First-principles data

Cs6TiS4 (P63mc) by r2SCAN+rVV10 → max. atomic-sphere spin moment ms 0.76 Bohr magnetons, average spin splitting within 1 eV below the valence band maximum 0.004 eV, average spin splitting within 1 eV above the conduction band minimum 0.018 eV
Li5OsO6 (C2/m) by r²SCAN → max. atomic-sphere spin moment ms 0.41 Bohr magnetons
orthorhombic Gd₃O₄Cl (Cmcm, #63) by r²SCAN → max. atomic-sphere spin moment ms 6.84 Bohr magnetons, energy of the lowest competing magnetic order relative to the lowest altermagnetic order -2.5 meV per magnetic atom
tetragonal MnPd₃Al₄ (P4/mmm, #123) by r²SCAN → max. atomic-sphere spin moment ms 3.29 Bohr magnetons
monoclinic Na₃Cu(AsO₄)(CO₃) (P2₁/m, #11) by r2SCAN+U → max. atomic-sphere spin moment ms 0.73 Bohr magnetons
Cs2CeGdS4 (P-3m1) by r2SCAN+rVV10 → max. atomic-sphere spin moment ms 6.97 Bohr magnetons
tetragonal VNiPd₂ (I4/mmm, #139) by r²SCAN → max. atomic-sphere spin moment ms 1.29 Bohr magnetons
cubic RbPuO₃ (Pm-3m, #221) by r2SCAN+U → max. atomic-sphere spin moment ms 2.81 Bohr magnetons
orthorhombic Na₂CoGeO₄ (Pmn2₁, #31) by r2SCAN+U → max. atomic-sphere spin moment ms 2.49 Bohr magnetons, energy of the lowest competing magnetic order relative to the lowest altermagnetic order -1.4 meV per magnetic atom [expt.: Na2CoGeO4 (phase not stated): ordered moment 3 μB (for Co, 1.2 K)]
VCrC (Fdd2) by r²SCAN → max. atomic-sphere spin moment ms 1.31 Bohr magnetons, average spin splitting within 1 eV below the valence band maximum 0.062 eV, average spin splitting within 1 eV above the conduction band minimum 0.050 eV, largest transport spin polarization 23 %, energy of the lowest competing magnetic order relative to the lowest altermagnetic order 4.6 meV per magnetic atom
cubic Rb₂CaVF₆ (Fm-3m, #225) by r2SCAN+U → max. atomic-sphere spin moment ms 2.27 Bohr magnetons
orthorhombic Gd₃InO₆ (Cmc2₁, #36) by r²SCAN → max. atomic-sphere spin moment ms 6.87 Bohr magnetons, average spin splitting within 1 eV below the valence band maximum 0.015 eV, average spin splitting within 1 eV above the conduction band minimum 0.004 eV, energy of the lowest competing magnetic order relative to the lowest altermagnetic order 0.1 meV per magnetic atom
orthorhombic Sc₅Ga₆Al (Immm, #71) by r²SCAN → max. atomic-sphere spin moment ms 0.26 Bohr magnetons
tetragonal CaCoCmO₄ (I4mm, #107) by r2SCAN+U → max. atomic-sphere spin moment ms 6.32 Bohr magnetons
orthorhombic MnTe₂O₅ (Pbcn, #60) by r2SCAN+U → max. atomic-sphere spin moment ms 4.25 Bohr magnetons, average spin splitting within 1 eV below the valence band maximum 0.040 eV, average spin splitting within 1 eV above the conduction band minimum 0.023 eV, energy of the lowest competing magnetic order relative to the lowest altermagnetic order 0.2 meV per magnetic atom
tetragonal Y₂IrO₆ (P4₂/mnm, #136) by r²SCAN → max. atomic-sphere spin moment ms 1.15 Bohr magnetons, energy of the lowest competing magnetic order relative to the lowest altermagnetic order -40 meV per magnetic atom
monoclinic CsRbCo₂Cl₆ (C2/c, #15) by r2SCAN+U+rVV10 → max. atomic-sphere spin moment ms 2.56 Bohr magnetons, energy of the lowest competing magnetic order relative to the lowest altermagnetic order -9.6 meV per magnetic atom
orthorhombic BiRuO₄ (Cmcm, #63) by r²SCAN → max. atomic-sphere spin moment ms 1.13 Bohr magnetons
K2WOCl5 (I4mm) by r2SCAN+U+rVV10 → max. atomic-sphere spin moment ms 0.33 Bohr magnetons
orthorhombic BaCuO₂ (Cmcm, #63) by r²SCAN → max. atomic-sphere spin moment ms 0.47 Bohr magnetons
BaCoGa2 (Cmcm) by r²SCAN → max. atomic-sphere spin moment ms 1.56 Bohr magnetons
Mn3Al5 (Cmmm) by r²SCAN → max. atomic-sphere spin moment ms 3.14 Bohr magnetons
monoclinic BaCoSbO₅ (C2/c, #15) by r2SCAN+U → max. atomic-sphere spin moment ms 2.85 Bohr magnetons
orthorhombic V₆ZnAl₅ (Immm, #71) by r²SCAN → max. atomic-sphere spin moment ms 1.76 Bohr magnetons